Calculated properties

AlNiCuTi (F$\bar{4}$3m, no. 216) by MS-B86bl (remark: doubtful: it includes the strain energy of another functional's geometry) → energy of mixing ΔE$_{mix}$ (reference states: TiCu$_2$Al and TiNi$_2$Al, both in space group Fm$\bar{3}$m) -10.81 meV per atom